Q: What does PBE give for rhombohedral AlN<sub>5</sub>Sc<sub>4</sub> (R-3m, No. 166)?
A: The elastic constant C33 is 444.8 GPa, the elastic constant C44 is 137.6 GPa, the Poisson's ratio (Hill average) is 0.214, the longitudinal speed of sound in a polycrystal is 9.748 km/s, the transverse speed of sound in a polycrystal is 5.882 km/s and the elastic Debye temperature is 872.6 K.

Task: estimate the GFN1-xTB (tight binding) result for trigonal GeSi (P3m1, No. 156).
Answer: calculated smallest direct gap 0.757 eV